Calculated properties

According to DFT-r2SCAN, a Va$_{Cd}^{0}$ center (site 1 of 2) in trigonal Cd2 Hg1 S6 Zn3 (P3m1) (36-atom cell) (remark: doubtful: the moment doesn't fit the electron count, so bands are partly filled on this k-mesh) has a net magnetic moment of the simulation cell (spin only) of 1.462 μB and a largest on-site spin moment of 0.208 μB.
According to DFT-PBEsol, a (010) slab of monoclinic Al1 Ga3 In1 Sb5 (Cm) (8.8 Å film) has a surface energy of 0.54 J/m^2.
According to DFT-r2SCAN, a (001) film of Nb (about 14 Å thick, with Mo for the outermost Nb) has a work function Φ of 4.37 eV.
According to DFT-HSE06, tetragonal Al3 As2 In1 Sb2 (P-4m2) has a calculated maximum gap around the Fermi energy of 1.583 eV and a calculated energy of the lowest unoccupied state relative to the highest occupied state of 1.583 eV.
According to DFT-r2SCAN, the (110) surface of Ni5As (C2/m) (8.1 Å film) has an average distance from each atom to its closest neighbor of 2.340 Å, a slab thickness between the outermost nuclei of 6.460 Å and a minimum distance between any two atoms of 2.292 Å.
According to TASK, monoclinic Li2 Mg1 S4 Zr1 (P2/m) has a conduction-band effective mass of 0.51 m₀.
At the r2SCAN+D3(BJ)-ATM level, a Ge$_{i}^{0}$ center in monoclinic ordered Sn$_{0.5}$Ge$_{0.1}$Si$_{0.4}$ (Cm) (30-atom cell, from the pure elements) shows a formation energy of 3.34 eV.
At the DFT-HSE06 level, K2SrZn2Se3S (Cm) shows a volume per atom of 28.7 Å³ per atom.
At the DFT-r2SCAN level, monoclinic Mg1 Pb7 Se8 (C2/m) shows an enthalpy of formation of -0.76 eV atom⁻¹.
According to DFT-PBEsol, a (100) slab of monoclinic Ag3 Ca2 In2 (C2/m) (5.1 Å film) (remark: doubtful) has a DOS near E$_F$ (about ±0.2 eV) of 0.502 states/eV per atom.
At the DFT-r2SCAN level, monoclinic Ga1 In1 S1 Te1 (Pm) (remark: doubtful: it includes the strain energy of another functional's geometry) shows an enthalpy of formation of -0.52 eV atom⁻¹.
According to optB86b-vdW, a (001) film of La3Pt3P2 (about 8 Å thick (on the ordered crystal's own axes)) has a work function Φ of 3.99 eV.
According to DFT-PBEsol, Sc3Pd2Cu (P4/mmm) (remark: without LO-TO splitting) has an ω$_{max}$(Γ) of 260 cm-1.
According to HISS, a (110) slab of tetragonal Nb3 Ti4 (I4/mmm) (4.6 Å film) (remark: doubtful: it includes the strain energy of another functional's geometry) has a surface energy of 2.09 J/m^2.
At the HISS level, tetragonal Al1 S4 Sr1 V1 (P4/nbm) shows a polycrystalline shear modulus in the Voigt-Reuss-Hill approximation of 19.32 GPa, a polycrystalline Young's modulus (Hill) of 49.57 GPa, a stiffness matrix element C11 of 60.46 GPa, a stiffness matrix element C12 of 20.40 GPa, a stiffness matrix element C13 of 18.63 GPa and a stiffness matrix element C33 of 120.1 GPa.
According to WC, an Al$_{Ge}$ center in tetragonal Ge1 Y1 Zr1 (I4/mmm) (1 in 10) has a DOS near E$_F$ (about ±0.4 eV) of 1.042 states/eV per atom.